Compound, Space group, System, Method, Plasma energy of the free electrons [eV]
CaZnGa, P-6m2, "wavelength: 574, thickness: 10", "PBEsol, from the optical spectrum", 5.52
RbAu3, P-62m, -, "r2SCAN, from the optical spectrum", 6.39
Cu3FeS8, No. 148, -, "r2SCAN, from the optical spectrum", 3.33
Pt2Ge, No. 225, -, "r2SCAN, from the optical spectrum", 6.31
RbMg2Sb2, No. 139, -, "r2SCAN, from the optical spectrum", 2.57
LiPdZn2, Fm-3m, -, "r2SCAN, from the optical spectrum", 8.57
In4Ga3Se3, No. 147, "wavelength: 633, thickness: 10", "r2SCAN+rVV10, from the optical spectrum", 4.12
CaSn3, Pm-3m, -, "r2SCAN, from the optical spectrum", 5.16
CaZn4Al, Cmmm, -, "r2SCAN, from the optical spectrum", 5.93
BaIn2Te, No. 63, -, "r2SCAN+rVV10, from the optical spectrum", 4.54
Mg2AuGa, No. 225, -, "r2SCAN, from the optical spectrum", 8.85
MgBeN, No. 166, -, "r2SCAN+rVV10, from the optical spectrum", 2.52
HfRuP, No. 62, -, "r2SCAN, from the optical spectrum", 2.80
BaPt2Sb2, No. 129, -, "r2SCAN, from the optical spectrum", 4.26
Ta3N4, No. 38, -, "r2SCAN, from the optical spectrum", 3.13
YInTe, No. 129, -, "r2SCAN+rVV10, from the optical spectrum", 4.91